Simulation summary

* monoclinic Tm3Cu4Sn4 in C2/m: r2SCAN (remark: 4f moments left out) net magnetic moment 0.00 μB per atom
* tetragonal TbIrSi3 in I4mm: r2SCAN density 8.48 g/cm³, energy above competing phases -4 meV/atom, states at Fermi level 0.26 per eV per atom